Within HSE, a hafnium atom occupying an aluminum lattice site paired with a hafnium atom occupying an aluminum lattice site in alpha-Al2O3 [#167] (charge -1, spin 1/2, about Ci symmetry, nucleus: O with 2 Al at 1.74 to 1.83 Å and 2 Hf at 2.09 to 2.11 Å, 2.09 Å from the atom with the most spin, mean of 2 alike) is found to have a principal ¹⁷O hyperfine value (smallest in size) of 4.03 MHz, a principal ¹⁷O hyperfine value (middle in size) of 4.34 MHz, a principal ¹⁷O hyperfine value (largest in size) of -7.34 MHz and a core-polarization part of the isotropic ¹⁷O hyperfine coupling of 2.90 MHz.